{"formula": "CrF5", "sg": "Pbcm, #57", "case": "oxygen-for-fluorine substitution (O_{F}) (site 3 of 4), 1-in-20 replacement", "xc": "rVV10", "calculated maximum gap around the Fermi energy [eV]": 1.208, "calculated HOMO-LUMO energy gap ΔE_HL [eV]": 0.118}
{"formula": "ZnCdMnNbO6", "sg": "P1, #1", "xc": "DFT-PBEsol", "formation energy from the elements [eV/atom]": -1.8}
{"formula": "Pb5CdS6", "sg": "C2/m, #12", "xc": "DFT-PBEsol", "remark": "without LO-TO splitting", "highest-frequency Γ mode without LO–TO splitting [cm⁻¹]": 243}
{"formula": "Hf2Zr3SSe9", "sg": "Cm, #8", "xc": "r2SCAN+rVV10", "remark": "doubtful: it includes the strain energy of another functional's geometry", "formation energy from the elements [eV/atom]": -1.6}
{"formula": "HfTe4", "sg": "P4/mcc", "case": "(110) surface, 9.2 Å film", "xc": "DFT-r2SCAN", "electron affinity χ [eV]": 4.6}
{"formula": "Th2Ge", "sg": "I4/mcm, #140", "case": "(1 0 1) surface plane, t_film = 6.9 Å", "xc": "DFT-PBEsol", "calculated band gap [eV]": 0.0}
{"formula": "Sc12Te11BrS12", "sg": "Imm2, #44", "xc": "DFT (LDA)", "DOS within ~0.4 eV of E_F [states/eV per atom]": 0.334}
{"formula": "Ta5Pt", "sg": "C2/m, #12", "case": "(1 0 0) surface plane, t_film = 9.6 Å", "xc": "DFT-r2SCAN", "⟨d_NN⟩ [angstrom]": 2.762, "geometric slab thickness excluding atomic radii [angstrom]": 7.924, "closest atom–atom distance [angstrom]": 2.723}